DFT results

At the r²SCAN level, intermetallic YIrInGa₄ (P4/mmm) shows an a of 4.406 Å and a c lattice constant of 6.845 Å.
According to r²SCAN, barium nickel silicide (BaNi₂Si) (P6₃/mmc) has an a of 4.043 Å, a c lattice constant of 11.14 Å, a ρ_calc of 5.953 g/cm^3, a mean NN distance of 2.546 Å and a separation of the closest pair of atoms of 2.357 Å.
At the r²SCAN level, AuSbTe2 (Cmmm) shows an a of 5.961 Å, a b lattice parameter of 8.490 Å and a c lattice constant of 4.281 Å.
At the PBEsol level, Fe substituting for Co (site 5 of 5) in RuIr2Co9 (P-6m2) (2.78% Fe) shows an a of 2.572 Å, a c lattice constant of 24.08 Å, a ⟨d⟩ from the doped site to its 12 NNs of 2.529 Å and a relative change in volume per atom of -0.007 %.